Computed values

When Rh on Hf's site in monoclinic HfO2 (P21/c) (net spin 0 μB at charge -1 and 1 μB at charge -2) is calculated with DFT-r2SCAN (remark: such energies were too low in their lab check), the optical ionization energy (vertical) for electron detrapping from charge -2 is 2.43 eV.